First-principles data

We ran DFT (r2SCAN) on BeCu₂SiSe₄ (Pmm2) and found that its volume is 20 Å³ per atom. We ran rev-vdW-DF2 on CuAlTe₂ (Pm) and found that its hole mass (harmonic mean over directions) is 0.299 m_e, its shear modulus (Hill average) is 9.93 GPa, its Young's modulus (Hill average) is 26.16 GPa and its Poisson's ratio (Hill average) is 0.317. When NaAuCl₄ (C2/c) is calculated with TPSSh, the calculated smallest direct gap is 2.611 eV. We ran TASK on Cr₇Ga₃ (C2/m) (uniaxial strain ∥ [010]: +4.5%) and found that its density of states within about 0.2 eV of the Fermi level is 1.119 states/eV per atom, its spin polarisation near the Fermi level is 36.21 % and its largest spin moment on one atom is 3.249 μB. We ran PBEsol+SOC on Ni₂CoTaO₆ (R3) and found that its density of states within about 0.2 eV of the Fermi level is 0.710 states/eV per atom, its largest spin moment on one atom is 2.673 μB and its largest orbital moment on one atom, in size is 0.151 μB. When GaAl₅SbAs₅ (Pmm2) (+1.5% shear deformation between [100] and [010]) is calculated with PET-OMAD-S (machine-learned potential), the energy relative to the unstrained cell is 0.415 meV/atom and the shear stress is 0.362 GPa. We ran DFT (r2SCAN) on Nb₃Au₂ (I4/mmm) and found that its density of states within about 0.2 eV of the Fermi level is 0.650 states/eV per atom. When SnIn₂Se₂Te₂ (I4̄m2) is calculated with vdW-DF-cx, the formation energy is -0.3 eV per atom.